DFT results

B2GP-PLYP-D3(BJ)//ωB97X-D3(BJ) predicts that the gas-phase dissociative electron attachment e⁻ + NBr3 → NBr2 + Br⁻ (remark: not checked against measurements) has an Eth (thermochemical, 0 K) of -2.06 eV.

r2SCAN+rVV10 predicts that the reaction Si-F + NH3 → Si-NH2 + HF of one molecule with one Si-F bond in FSG (SiOF) with 7 at.% F (modeled as Si36F8O68) (at one 1.58 Å bond picked for a low transition state, with the attacked Si bonded to F at 1.58, O at 1.60, O at 1.61 and O at 1.62 Å, and the leaving F to Si at 1.58 Å, the 2nd of 2 such, at the transition state) (remark: the glass is a bond-switching model; other bonds change too; the highest of 2 saddles) has a Bader charge on the attacked Si atom of 3.23 e, a Bader charge on the leaving F atom of -0.80 e, a Bader charge of the nitrogen from the molecule of -1.54 e and a net Bader charge on the transferring H of 0.62 e.

r2SCAN meta-GGA gives W at the Si position in NbSi2 (niobium disilicide) (P6_222) a relaxation volume in a 243-site supercell of 6.1 Å^3, a nearest defect atom–Si distance of 2.63 Å, a W defect-atom offset from the site center, Δr of 0.14 Å and a Bader charge on the W point-defect atom of -0.03 e.

optB88-vdW//rev-vdW-DF2 gives the breakup of surface-bound CH3CHCH into surface-bound CH3CCH and H fragments on (021)-oriented, Si-terminated C49 TiSi2 (crystal axes chosen so that a < c < b) (remark: the same calculation in rev-vdW-DF2 missed its lab check) an activation barrier relative to the adsorbed reactant of 1.06 eV.

r2SCAN+rVV10 predicts that GaMe3 adsorbed on bare α-quartz SiO2(0001), closed by siloxane bridges (coverage 0.70 per nm², intact) (remark: not checked against measurements) has a binding energy to the surface (negative if bound) of -0.49 eV.

HSE06 on r2SCAN geometries gives a Ga atom (bonded to 4 O; 2.76 Å from the defect) at interstitial H (charge +1; as a hydroxyl; nearest metals Ga at 2.2 Å, Ga at 2.3 Å, Ga at 2.6 Å, Ga at 2.8 Å and Ga at 3.4 Å) in amorphous oxide of Ga and Zn in the atomic ratio 2:1 (remark: such values missed their lab check; a learned potential made the glass) a quadrupole interaction constant C_Q of the ⁷¹Ga nucleus of 28.5 MHz.

ωB97X-D3(BJ) predicts that the TS for the homogeneous vapor-phase exchange of ligands that converts TiCl4 and SiH(CH3)3 into TiHCl3 and SiCl(CH3)3 (singlet path) has a r(Si–Cl) for the bond being formed of 2.44 Å and a forming-bond Si-Cl Mayer BO of 0.49.

r2SCAN ΔSCF on r2SCAN+rVV10 geometries predicts that a Si atom (bonded to F and 3 C) of intact adsorbed SiMe3F on bare Ru(0001) (coverage 0.99 per nm²) (remark: not checked against measurements; at best metastable, as a reacted form is lower; the hole is probably overscreened in this small cell) has a core-level Si 2p3/2 binding-energy shift (relative to Si bonded to F and 3 C in gaseous SiMe3F, after adding the adsorbate-free surface's work function) of -0.44 eV and a final-state (screening) part of the Si 2p3/2 shift (relative to Si bonded to F and 3 C in gaseous SiMe3F, after adding the adsorbate-free surface's work function) of -1.72 eV.

rev-vdW-DF2//r2SCAN+rVV10 gives the reaction O-H* + Hf(OtBu)4 → O-Hf(OtBu)3* + tBuOH (Hf(OtBu)4 = tetrakis(tert-butoxo)hafnium) at a full inhibitor layer of butylphosphonic acid (bound by BuPO3H2 + OH* → PC4H10O3* + H2O; 3.3 per nm²) on amorphous HfO2 film surface with an areal OH density of 6.7/nm² (1.19 nm² cell) (remark: not checked against measurements; crowded by its periodic images; from a constrained structure, not a true saddle; one patch of a glass that a learned potential made; other bonds change too) a reaction barrier from the adsorbed state of 7.36 eV.

r2SCAN meta-GGA predicts that the 180° domain wall on (10-10) in wurtzite BeO (the zigzag inversion boundary IDB*, at +4% biaxial strain across the polar axis) (remark: not checked against measurements) has a domain-wall energy of 182.5 mJ/m², a barrier to domain-wall propagation by one step, whole wall moving together of 422.8 mJ/m² and a ΔP (across the wall) of 227.6 μC cm⁻².

harmonic transition-state theory on rev-vdW-DF2 predicts that CNH(a) → NH(a) + C(a), Al3Sc(111), Al/Sc termination (remark: this method missed its lab check on barriers; an adsorbed atom has sunk below the surface) has a 300 °C reverse rate constant per site at unit coverages, log10(k/s⁻¹) of -5.1.

RPBE//r2SCAN+rVV10 gives initially bare TiN(100), after adsorbing 5.6 Cl per nm² (0.71 nm² cell) a WF of 5.72 eV and a Φ(modified) − Φ(unmodified) of 3.09 eV.

HSE06 hybrid DFT predicts that H at the C position in 4H-silicon carbide (on the 2a site with 4 Si neighbours at a mean 1.89 Å) has a highest stable charge state of 3 e and a minimum stable charge state of -1 e.

harmonic transition-state theory on RPBE//rev-vdW-DF2 predicts that AlF2I(a) → AlFI(a) + F(a) on CoAl(110)-Al/Co (remark: a bond is so stretched that an adsorbate may be little more than its pieces) has a 300 °C reverse rate constant per site at unit coverages, log10(k/s⁻¹) of 5.4.

r2SCAN with HSE06 band edges gives F at the As position in zinc-blende aluminum arsenide (remark: a further charge may be stable) a highest stable charge state of 2 e and a minimum stable charge state of 0.00 e.

r2SCAN on r2SCAN+rVV10 geometries gives a Hf atom (in C6H18HfN3; bonded to 3 N, and to 2 O of the surface) of the adsorbed product of the step Hf(NMe2)4 → Hf(NMe2)3* + NMe2* on hexagonal La2O3 with a bare (0001) surface (coverage 0.83 per nm²) (remark: the product may have lower forms) a ground-state Bader charge of Hf of 2.42 e.